Calculated properties

monoclinic ordered AlAs0.25P0.5Sb0.25 in No. 8 / LAK (remark: doubtful) / m_e*: 0.37 m_0
tetragonal lithium potassium silver fluoride Li2KAgF4 in No. 82 / r²SCAN / m_e*: 0.67 m_0
rhombohedral scandium chloride ScCl3 in No. 148, two-dimensional structure, 4 ML / PBE+D3(BJ) / m_e*: 2.25 m_0
monoclinic Sn3PtSe7S in No. 8 / WC (remark: doubtful: the gap is so narrow that the bands may be inverted) / m_e*: 0.45 m_0
rhombohedral Y-Co-Ag-Bi compound Y2CoAgBi2 in No. 160 / GGA-PBE (remark: doubtful: the gap is so narrow that the bands may be inverted) / m_e*: 0.05 m_0
tetragonal ordered Hf0.5Zr0.5Si0.5Ge0.5O4 in No. 119 / MS2 / m_e*: 1.61 m_0
orthorhombic Cs2PtCl3F3 in No. 42 / r²SCAN (remark: doubtful) / m_e*: 1.14 m_0
rhombohedral SnBiSbTe4 in No. 160 / r²SCAN / m_e*: 0.15 m_0
orthorhombic ordered InTe0.5Se0.5 in No. 31 / TPSS / m_e*: 0.20 m_0
monoclinic ordered Sn0.25Ge0.25Si0.5O2 in No. 5 / vdW-DF2 / m_e*: 0.59 m_0
monoclinic indium bismuth fluoride InBiF4 in No. 4 / GGA-PBEsol / m_e*: 0.82 m_0
monoclinic ordered MoS1.5Se0.5 in No. 11 / DFT-LDA (remark: doubtful) / m_e*: 0.59 m_0